Within rev-vdW-DF2, H₂(a) → 2 H(a) over Ru(0001) predosed with H to 7.9 atoms/nm² (surface cell area 1.02 nm²) is found to have a H-H distance in the transition state (breaking bond) of 1.21 Å, a magnitude of the transition state's imaginary frequency (rigid slab) of 779 cm-1, a net Bader charge on the adsorbate in the transition state of -0.12 e and a zero-point correction to the forward barrier of -0.09 eV.
Within DFT (r2SCAN), an O atom (bonded to 2 Ga and 1 Zn; 2.82 Å from the defect) at an O vacancy holding one H (charge +1; as H on metal; the missing O was bonded to 2 Ga and 1 Zn; nearest metals Ga at 1.7 Å, Ga at 1.9 Å, Zn at 2.3 Å, Ga at 3.6 Å and In at 3.8 Å) in underdense amorphous InGaZnO₄ of density 4.75 g/cm³ (remark: not checked against measurements; a learned potential made the glass; without the cell's charged background, about 0.2 eV higher per unit of positive charge; with the core hole its sign may differ) is found to have an initial-state O 1s binding-energy shift (relative to its element's mean in the defect-free film) of 0.52 eV and an initial-state O 1s binding-energy shift (relative to the same atom without the defect) of 0.31 eV.
Within rev-vdW-DF2, the loss of one H atom from adsorbed CH₃C(O)CHCCH₂ to the Mo(321) surface, leaving CH₃C(O)CHCCH* and H* (remark: this method missed its lab check) is found to have an activation barrier from the adsorbed reactant of 0.42 eV and an energy of the transition state relative to the gas-phase reactant of -4.24 eV.
Si₃H₈* dissociation to SiH₃SiH₂SiH₂* + H* over the hexagonal MoSi₂(101̄1) surface with Si termination was studied in harmonic transition-state theory on optB88-vdW//rev-vdW-DF2 (remark: the same calculation in rev-vdW-DF2 missed its lab check on barriers; a bond is so stretched that an adsorbate may be little more than its pieces; the saddle has no imaginary mode on a rigid slab; the saddle is mainly another motion than the bond's breaking), where its log10 of the backward rate constant in s⁻¹ (300 °C, per site at unit coverages) equals 2.4.
Within ωB97M-V//r2SCAN+rVV10, MeOH adsorbed on a free monolayer of WSe2 (coverage 0.66 per nm², intact) (remark: not checked against measurements) is found to have an adsorption energy (negative if bound) of -0.26 eV.
Within r2SCAN+rVV10//rev-vdW-DF2, AlH2(Me-amd) adsorbed on Ir(111) (Me-amd: N,N'-dimethylacetamidinate) (remark: the same calculation in rev-vdW-DF2 missed its lab check on binding energies; a bond is so stretched that an adsorbate may be little more than its pieces) is found to have a harmonic free energy of adsorption at 10 Pa (200 °C) of -3.42 eV, a harmonic free energy of adsorption at 10 Pa (300 °C) of -3.15 eV and a harmonic free energy of adsorption at 10 Pa (400 °C) of -2.88 eV.
Within optB88-vdW on rev-vdW-DF2 geometries, an ordered monolayer of the aminosilane C8H21NSi (O-H* + R-SiMe2(NMe2) → O-SiMe2R* + HNMe2, R = butyl) on hydroxylated α-Al₂O₃(0001) (15.3 bridging OH/nm²) (molecules packed at 2.56 per nm², 2 to a cell) (remark: this kind of calculation missed its lab check; such changes were mostly too negative) is found to have a change in work function on coating (the step in the vacuum level, with no band bending) of 0.33 eV.
Within BEEF-vdW on rev-vdW-DF2 geometries, an ordered monolayer of the carboxylic acid C12H24O3 (R-COOH → RCOO* + ½ H2, R = 11-hydroxyundecyl) on bare (110)-oriented tungsten surface (molecules packed at 4.72 per nm², 1 to a cell) (remark: this kind of calculation missed its lab check; such changes were mostly too negative) is found to have a change in work function on coating of -1.67 eV.
One impact of a neutral 6.8 eV Xe atom on bare Pt(111) (incident at 45° from the normal, on a line that passes 1.71 Å from Pt at the top and 0.47 Å from Pt at the top, slab at 0 K, depths below the host's highest atom, negative above it) was studied in r2SCAN molecular dynamics (remark: one trajectory, not a mean), where its depth of the projectile (at 1.3 fs) equals -4.38 Å, its depth of the projectile (at 24 fs) equals -3.87 Å, its depth of the projectile (at 44.4 fs) equals -3.40 Å, its depth of the projectile (at 64.9 fs) equals -2.94 Å, its depth of the projectile (at 85.6 fs) equals -2.49 Å and its depth of the projectile (at 107.8 fs) equals -2.08 Å.
Within HISS, O vacancy in amorphous In–Ga–O with a cation ratio In:Ga of 1:1 (remark: a learned potential made the glass; not checked against measurements) is found to have a standard deviation over samples of the long-range migration barrier from the deepest site (charge +2) of 0.34 eV.
Within r2SCAN+SOC, tetragonal SrCu₂Si₂ (I4/mmm) (relaxed using the r2SCAN functional) is found to have a ballistic conductance per area (across the (001) plane) of 0.663 ×10¹⁵ S/m², a ballistic conductance per area (across the (100) plane) of 0.567 ×10¹⁵ S/m², a ballistic conductance per area (across the (110) plane) of 0.552 ×10¹⁵ S/m², a ballistic conductance per area (across the (101) plane) of 0.586 ×10¹⁵ S/m² and a ballistic conductance per area (across the (111) plane) of 0.563 ×10¹⁵ S/m².
Within DFT (r2SCAN), one impact of a neutral 50 eV Ar atom on fluorinated monoclinic HfO2(-111), with 18.3 F per nm² (incident along the normal, aimed at a point 0.1 Å from the middle of the widest gap between the top atoms, on a line that passes 1.73 Å from F 1.0 Å above the top and 1.85 Å from F 0.3 Å above the top, slab at 0 K) (remark: not checked against measurements; a longer run might end differently; one trajectory, not a mean; too near zero to tell its sign) is found to have a lasting energy change (of the relaxed slab and whatever left it, at rest, over the untouched slab and the free projectile) of 0.07 eV.
Within ωB97M-V//ωB97X-D3(BJ), the gas-phase dissociative electron attachment e⁻ + FeCpH → FeH⁻ + Cp (remark: not checked against measurements) is found to have a thermochemical threshold energy at 0 K of 2.86 eV.
The reaction O-H* + MoOF4 → O-MoOF3* + HF at a full inhibitor layer of bis(dimethylamino)dimethylsilane (bound by SiMe2(NMe2)2 + H* → SiC4H12N* + C2H7N; 2.1 per nm²), less one molecule per cell, on amorphous SiO₂ surface bearing 4.1 OH groups per nm² (1.45 nm² supercell) was studied in r2SCAN+rVV10 (remark: not checked against measurements; one patch of a glass that a learned potential made; the reference layer relaxed to a lower form; the slab has a lower form), where its transition-state energy (relative to the separated reactants) equals -0.10 eV, its shift of the transition-state energy by the inhibitor (inhibited less uninhibited surface, each at its best site) equals 0.49 eV, its reaction energy (from the separated reactants to the adsorbed products) equals -0.38 eV and its reaction energy (from the separated reactants to the separated products) equals 0.22 eV.
the reaction SiCl* → Cl* + Si* on Ni(111) was studied in RPBE//rev-vdW-DF2 (remark: not checked against measurements), where its reaction energy (each species adsorbed separately) equals 0.39 eV.
an isolated Br⁰–Ta⁰ atom pair (lowest electronic state located, positive if the negative end points away from Ta) was studied in scalar-relativistic r2SCAN, where its dipole moment (0.8 Å apart) equals -3.31 D, its dipole moment (0.9 Å apart) equals -2.61 D, its dipole moment (1 Å apart) equals -1.94 D, its dipole moment (1.1 Å apart) equals -1.46 D, its dipole moment (1.2 Å apart) equals -1.52 D and its dipole moment (1.3 Å apart) equals -0.51 D.
heavily doped InGaZnO₄ (R3m) in which 1.4×10²¹ niobium atoms per cm³ replace 11.1% of the gallium atoms (crystalline, Ga and Zn in distinct layers, ordered neutral dopants, lattice constants fixed at pristine r2SCAN values, dopant site symmetry m, SOC neglected) was studied in DFT (r2SCAN) (remark: not checked against measurements; another form is close in energy, and other methods may prefer it), where its mean energy of the second-lowest majority-spin Nb d level in the conduction band (above the valence band edge) equals 4.02 eV, its bottom of the second-lowest majority-spin Nb d level in the conduction band (above the valence band edge) equals 3.72 eV, its top of the second-lowest majority-spin Nb d level in the conduction band (above the valence band edge) equals 4.36 eV, its filling of the second-lowest majority-spin Nb d level in the conduction band equals 0.0 % and its share on Nb of the second-lowest majority-spin Nb d level in the conduction band equals 58 %.
The reaction PH3(g) + H* → PH2* + H2(g) (exchange with a surface group; the two bonds swap partners) at a surface Ge atom next to Ge on Si(001)-2x1:H (2.36 nm² surface cell) was studied in transition-state theory on RPBE//r2SCAN+rVV10 (remark: not checked against measurements), where its log10 of the rate of crossing the barrier in s⁻¹ (from the gas at 1 Torr, per free site, 400 °C) equals -13.5, its log10 of the rate of crossing the barrier in s⁻¹ (from the gas at 1 Torr, per free site, 600 °C) equals -9.6, its log10 of the rate of crossing the barrier in s⁻¹ (from the gas at 1 Torr, per free site, 800 °C) equals -7.1 and its log10 of the rate of crossing the barrier in s⁻¹ (from the gas at 1 Torr, per free site, 1000 °C) equals -5.4.
gaseous SH(NEt2) (name: (diethylamido)hydridosulfur) was studied in binary-encounter-Bethe (BEB) theory on Hartree-Fock orbitals with an ωB97M-V threshold (remark: not checked against measurements), where its peak total electron-impact ionization cross section equals 16.7 Å² and its electron energy at the peak of the ionization cross section equals 73 eV.
A silver-on-gallium substitution (Ag_Ga) in CuAu-ordered GaAlAs₂ (P4̄m2) (ordered alloy) was studied in DD-RSH-CAM, where its distance from the Ag atom to its nearest neighbour, As (charge -2) equals 2.54 Å and its displacement of the Ag atom from the lattice site (charge -2) equals 0.03 Å.
Within DFT (r2SCAN), mode I cleavage on (110) in tetragonal MgF₂ (magnesium difluoride) (P4₂/mnm) (structure type: rutile, bulk interlayer distance at the cut: 0.69 Å, termination: F on each side) (remark: on a k-mesh that may miss the band edges) is found to have a calculated band gap (at a rigid opening of 0.15 Å) of 8.04 eV, a calculated band gap (at a rigid opening of 0.3 Å) of 7.94 eV, a calculated band gap (at a rigid opening of 0.4 Å) of 7.84 eV, a calculated band gap (at a rigid opening of 0.45 Å) of 7.76 eV, a calculated band gap (at a rigid opening of 0.6 Å) of 7.49 eV and a calculated band gap (at a rigid opening of 0.8 Å) of 7.16 eV.
monoclinic ZrO₂, space group P21/c, with Ca on 6.25% and W on 6.25% of cation sites (zero stress, one Zr₂₈Ca₂W₂O₆₄ special quasirandom structure (SQS)) was studied in r2SCAN+rVV10, where its mean Born effective charge of Ca equals 2.57 e, its mean Born effective charge of Zr equals 5.33 e, its mean Born effective charge of W equals 6.90 e and its mean Born effective charge of O equals -2.63 e.
an Y atom occupying an Ti site in amorphous Ti₄₂C₁₇N₄₁ (arithmetic mean over sites) was studied in PBEsol on r2SCAN geometries (remark: not checked against measurements; a learned potential made the glass), where its substitution energy (against bulk Y and bulk Ti) equals 1.27 eV.
Within rev-vdW-DF2, the loss of one H atom from adsorbed C₂H₆ to the Cu(111) surface, leaving C₂H₅* and H* (remark: not checked against measurements) is found to have a reaction energy (each species adsorbed separately) of 0.91 eV.
host-network oxygen near the interface of a-In₂O₃ covered by a-HfO₂ (1.6 Å into the amorphous In2O3 from interface 2, total charge +1, reaction: O-H → H on another O, sought towards the channel's middle) was studied in HISS + transition-state theory with a kT/h prefactor (remark: one path at one site in one model; not checked against measurements), where its log10 of the zero-point-corrected reverse rate per second (at 125 °C) equals 6.5 and its log10 of the zero-point-corrected reverse rate per second (at 400 °C) equals 9.3.
A Cl atom (bonded to Al, and to Ru of the surface; one of 2 alike) of intact adsorbed AlCl3 on clean RuAl(110) (coverage 1.00 × 10¹⁴ cm⁻²) was studied in PBEsol ΔSCF on r2SCAN+rVV10 geometries (remark: not checked against measurements; at best metastable, as a reacted form is lower), where its core-level Cl 2p3/2 binding-energy shift (relative to Cl bonded to Al in gaseous AlCl3, after adding the adsorbate-free surface's work function) equals -2.73 eV.
Within r2SCAN+rVV10//rev-vdW-DF2, C₂H₂ adsorbed on B-precovered Rh(111) with 23.8 B atoms per nm² (surface cell area 1.01 nm²) (remark: the same calculation in rev-vdW-DF2 missed its lab check on clean surfaces; the surface itself rearranges; the layer rearranges into a lower form than its reference; the layer has a lower arrangement that the search missed; the slab's lower magnetic state isn't used) is found to have an adsorption energy (negative if bound) of -3.63 eV and a change in adsorption energy from the clean surface (positive if weaker) of -0.48 eV.
Within ωB97M-V/C-PCM//B3LYP-D4, the aqueous cleavage of the Ge-O bond of Ge(OH)3-OGe(OH)3 (a cluster model of GeO2) by H3PO4 (3 further explicit waters, etchant at 1 mol/L, associative path) (remark: this method missed its lab check) is found to have a Gibbs energy barrier at 25 °C (largest rise from the reactants or any minimum reached first) of 40.3 kJ/mol and a log10 of the Eyring rate per bond in s⁻¹ (25 °C, 1 mol/L of etchant) of 5.7.
a shorted PbTiO₃ FeCAP (P4mm phase, (001) orientation) with SrO-terminated SrRuO₃(001) on both sides (25 cation planes thick, ending in TiO2, cubic perovskite SrRuO3 strained to fit the film, abrupt single-domain model, planes counted from the interface that the polarization points away from) was studied in r2SCAN+rVV10 (remark: not checked against measurements), where its out-of-plane polar cation-anion offset in cation plane 13 equals 0.22 Å, its out-of-plane polar cation-anion offset in cation plane 14 equals 0.28 Å, its out-of-plane polar cation-anion offset in cation plane 15 equals 0.22 Å, its out-of-plane polar cation-anion offset in cation plane 16 equals 0.28 Å, its out-of-plane polar cation-anion offset in cation plane 17 equals 0.23 Å and its out-of-plane polar cation-anion offset in cation plane 18 equals 0.28 Å.
Within transition-state theory on r2SCAN+rVV10, H2O adsorbed on a full inhibitor layer of pyridine (bound by pyridine → C5H4N* + ½ H2; 4.5 per nm²) on clean TiN(100) (1.78 nm² supercell, gas pressure 10 Pa) (remark: this method missed its lab check on layers' densities and losses) is found to have a log10 of the equilibrium fractional coverage by the intact molecule, ignoring reactions (250 °C) of -3.1.
the gas-phase DEA reaction RuCl₂(CO)₂ + e⁻ → RuCl(CO)₂ + Cl⁻ was studied in ωB97M-V//ωB97X-D3(BJ) (remark: not checked against measurements), where its thermochemical threshold energy at 0 K equals -0.77 eV.
gaseous CBr3I (name: tribromoiodomethane) was studied in ωB97M-V//ωB97X-D3(BJ) (remark: not checked against measurements), where its vertical electron affinity equals 0.90 eV, its adiabatic electron affinity equals 1.81 eV and its anion vertical detachment energy equals 2.82 eV.